First-principles data

* hexagonal LaSH [No. 187], at 9 GPa: HSE06 effective mass of electrons 0.32 m₀
* rhombohedral Be2Zn5S7 [No. 160], +3% biaxial strain in the (0001) plane, other dimensions held: r²SCAN+rVV10 effective mass of electrons 0.25 m₀
* trigonal Ag3AlGa2S6 [No. 159], +2.4% uniaxial strain along [11-20], other dimensions held: PBEsol effective mass of electrons 0.34 m₀
* Cs2LiYI6 [Fm-3m], +1% uniaxial strain along [110]: HSE06 effective mass of electrons 0.93 m₀
* Na2CN2 [C2/m], +2% biaxial strain in the (001) plane: TASK effective mass of electrons 0.70 m₀
* trigonal Sc2GaF9 [No. 164], -1.2% uniaxial strain along [0001]: HSE06 (remark: doubtful: two programs disagree under PBEsol) effective mass of electrons 4.08 m₀
* monoclinic C4H21NO6 [No. 11]: HSE06+D3(BJ) effective mass of electrons 0.87 m₀
* triclinic C6Al2Cl10N2S4 [No. 2], at 1.5 GPa: HISS (remark: doubtful) effective mass of electrons 2.34 m₀
* GaGeS3 [P-31m]: rev-vdW-DF2 effective mass of electrons 0.16 m₀
* high tridymite (SiO2): r2SCAN effective mass of electrons 0.60 m₀ [lab value: SiO2 (amorphous): electron mass = 0.5 m_e (film, tunnelling effective mass, thermally grown thin oxide, Fowler-Nordheim tunnelling)]
* orthorhombic Al2PAs [No. 31], +2.4% uniaxial strain along [010], other dimensions held: mBJ effective mass of electrons 0.35 m₀
* tetragonal ZnSn2O3 [No. 99]: LDA effective mass of electrons 0.87 m₀
* PbFCl-type LaSF: PBEsol effective mass of electrons 0.44 m₀
* SrSnSe2 [Pmc21]: r2SCAN effective mass of electrons 0.17 m₀
* hexagonal Al2LiAgO4 [No. 187]: r2SCAN effective mass of electrons 0.65 m₀
* monoclinic KRb5Ag2Br4 [No. 12]: r2SCAN effective mass of electrons 0.69 m₀
* SnH3Br [Cmc21]: GLLB-SC effective mass of electrons 0.55 m₀
* rhombohedral MgCd2Sn2S5 [No. 166]: r2SCAN effective mass of electrons 0.24 m₀
* hexagonal Al2AgAuO4 [No. 187]: AK13 effective mass of electrons 0.59 m₀
* trigonal RbAlSe2O8 [No. 164], at 8 GPa: r2SCAN effective mass of electrons 0.51 m₀
* rhombohedral LiRhSi2O6 [No. 146]: PBEsol effective mass of electrons 2.23 m₀
* cubic Ba3TiO5 [No. 215]: LDA effective mass of electrons 0.43 m₀
* monoclinic W4Se5Te3 [No. 8], +1.2% uniaxial strain along [010]: r²SCAN+D3(BJ) (remark: doubtful) effective mass of electrons 0.58 m₀
* monoclinic C4H5F2NO2 [No. 14]: r²SCAN+D3(BJ) effective mass of electrons 2.71 m₀